DFT results

At the LAK level, an isolated sheet of WS₂ (180°-twisted bilayer, S-on-S stacking) shows a theoretical smallest direct gap of 2.147 eV.
At the DFT (LDA) level, an isolated sheet of MoSeTe (bilayer, 180° twist, Se on top of Te) shows a theoretical smallest direct gap of 0.829 eV.
According to hybrid DFT (HSE06), an isolated sheet of ordered In₀.₅Ga₀.₅Se (two monolayers in the same orientation, selenium above indium) has a theoretical smallest direct gap of 1.851 eV.
At the DFT (LDA) level, a sheet of PbI2 (two layers, turned 180°, I over I) shows a theoretical smallest direct gap of 2.436 eV.
According to HSEsol, an isolated sheet of BiAsSe₂Te (bilayer, 180° twist, Te on top of Bi) has a theoretical smallest direct gap of 0.798 eV.
According to hybrid DFT (HSE06), an isolated sheet of BiSbTe₃ (parallel bilayer, Te-on-Te stacking) has a theoretical smallest direct gap of 1.112 eV.
According to PBE+D3(BJ), an isolated sheet of WSSe (two monolayers in the same orientation, sulfur above selenium) has a theoretical smallest direct gap of 1.153 eV.
At the DFT (LDA) level, a sheet of InTe (two layers, parallel, Te over In) shows a theoretical smallest direct gap of 1.063 eV.
According to PBE+D4, an isolated sheet of InSe (bilayer, 180° twist, Se on top of In) has a theoretical smallest direct gap of 1.127 eV.
According to DFT (r2SCAN), an isolated sheet of WTe₂ (bilayer, 180° twist, Te on top of W) has a theoretical smallest direct gap of 1.142 eV.
According to GLLB-SC, an isolated sheet of MoTe₂ (double layer, 180° relative rotation, Te facing a hollow of the other layer) has a theoretical smallest direct gap of 1.544 eV.
According to HSE06@PBE, an isolated sheet of WSeTe (bilayer, 180° twist, Te on top of Se) has a theoretical smallest direct gap of 1.436 eV.
At the DFT (PBEsol) level, an isolated sheet of PbBr₂ (bilayer, 180° twist, Br on top of Pb) shows a theoretical smallest direct gap of 2.683 eV.
According to PBE+D3(BJ), a sheet of In2SeS (two layers, parallel, Se over a hollow) has a theoretical smallest direct gap of 1.255 eV.
According to hybrid DFT (HSE06), an isolated sheet of MoSSe (two monolayers in the same orientation, selenium above sulfur) has a theoretical smallest direct gap of 1.494 eV.
According to GLLB-SC, an isolated sheet of SnBiSbTe₄ (2L, θ = 0°, Te aligned over a deeper Te atom) has a theoretical smallest direct gap of 0.770 eV.